Computed values

| Crystal | Space group | Case | Method | V/N [A^3/atom] |
|---|---|---|---|---|
| C4F6 | R-3m | at 4.5 GPa | MACE-MPA-0+D3(BJ) (machine-learned potential) | 11 |